Calculated properties

Within a mean-field microkinetic model on r²SCAN+rVV10//rev-vdW-DF2 (worse than guessing on published processes), thermal ALD of Ir on Ir(100) from IrF6, then SiH4 (doses: 10 Pa for 2 s then 100 Pa for 10 s, with 5 s purges) (remark: this model missed its lab check; some by-products' volatility is assumed; no growth of Ir, with solid Ir4Si5 favoured; that may be false, as this functional puts deposition too far uphill) is found to have a net Ir GPC at 100 °C of 0.00 atoms/nm². Within G0W0@ωB97X-D3(BJ)//ωB97X-D3(BJ), gaseous BiI2 (name: bismuth diiodide) (remark: not checked against measurements) is found to have an electron binding energy of occupied level 1, numbered downward from the highest with degenerate levels taken together of 7.9 eV, an electron binding energy of occupied level 2, numbered downward from the highest with degenerate levels taken together of 9.5 eV, an electron binding energy of occupied level 3, numbered downward from the highest with degenerate levels taken together of 9.7 eV, an electron binding energy of occupied level 4, numbered downward from the highest with degenerate levels taken together of 9.9 eV, an electron binding energy of occupied level 5, numbered downward from the highest with degenerate levels taken together of 10.2 eV and an electron binding energy of occupied level 6, numbered downward from the highest with degenerate levels taken together of 10.8 eV. Within rev-vdW-DF2, SiH<sub>4</sub> on Ru(10-15) with 5.9 preadsorbed Si atoms per nm² (slab cell with a surface area of 1.35 nm²) (remark: it may split as it lands) is found to have a nearest surface Ru distance from adsorbate Si of 2.43 Å, a nearest surface Ru distance from adsorbate H of 1.68 Å and a maximum Si-H bond length within the adsorbate of 1.87 Å. the breaking of the Si-O bond in a cluster model of SiO<sub>2</sub>, Si(OSiH<sub>3</sub>)F<sub>2</sub>-OSiH<sub>3</sub>, on reaction with OH⁻ in the aqueous phase (1 further explicit water, etchant at 1 mol/L, associative path) was studied in ωB97M-V/SMD//B3LYP-D4 (remark: this method missed its lab check; the change with temperature is unreliable; with so few waters the barrier may be far off), where its free energy of activation ΔG<sub>act</sub> (80 °C, max. rise from reactants or any prior minimum) equals 65.8 kJ mol⁻¹ and its log10 of the per-bond transition state theory rate in s⁻¹ at 80 °C in 1 M etchant equals 3.1. Be<sub>Ga</sub>-F<sub>N</sub> in hexagonal gallium nitride (charge -1, atom: Be with 1 F at 1.63 Å and 3 N at 1.75 to 1.82 Å, part of the defect) was studied in r²SCAN ΔSCF (remark: such values missed their lab check, which had only other elements), where its Be 1s binding energy minus that of beryllium substituting for gallium in charge state -1 equals 0.40 eV. Germanium on the arsenic sublattice at the As-core 90° Shockley partial dislocation in boron arsenide (F-43m, no. 216) (Burgers vector 1/6⟨112⟩, line along ⟨110⟩, glide plane (111), core structure: glide set, with the double-period reconstruction, one defect per 13.5 Å of line) was studied in HSE06 on r²SCAN geometries (remark: the same calculation in r2SCAN missed its lab check in Si; the clean core has a lower form, which was corrected for; includes the potential of a charged line, which depends on the cell), where its dislocation binding energy for a Fermi level 0.13 eV above the valence band maximum, positive if attractive equals 1.22 eV and its dislocation binding energy for a Fermi level 0.89 eV above the valence band maximum, positive if attractive equals 1.22 eV. An In atom (bonded to 5 O; 3.92 Å from the defect) at an O vacancy holding two H (charge +2; as one H on metal and a hydroxyl; the missing O was bonded to 1 In and 2 Ga; nearest metals Ga at 1.9 Å, Ga at 2.2 Å, In at 2.8 Å, In at 3.4 Å and In at 3.5 Å) in a-In–Ga–Zn–O with cation ratio In:Ga:Zn = 3:1:1 was studied in LAK on r²SCAN geometries (remark: such values missed their lab check, which had only other elements; a learned potential made the glass; the sign means little, as η is near 1), where its ¹¹⁵In C_Q equals 230 MHz. The reaction In-O + NH3 → In-NH2 + H-O of one molecule with one In-O bond in a-In<sub>2</sub>O<sub>3</sub> (at one 2.16 Å bond picked as typical, with the attacked In bonded to 6 O, and the leaving O to 4 In at angles of 100°, 110° and 127° to the bond, with the molecule beside it, before it reacts) was studied in r²SCAN+rVV10 (remark: a learned potential made the glass; other bonds change too), where its interatomic distance from the attacked In center to the leaving-group O equals 2.13 Å, its In(attacked)–N(molecule) distance equals 3.64 Å, its distance d(N–H) between the molecule's N and the H being transferred equals 1.03 Å and its distance between the leaving O and the transferred H equals 3.20 Å.